compound, symmetry, method, maximum absolute site-projected moment within Fe spheres [μ_B], maximum absolute site-projected moment within O spheres [μ_B]
Fe5O2F8, P2_1/c, HSE06 hybrid DFT, 3.91, 0.15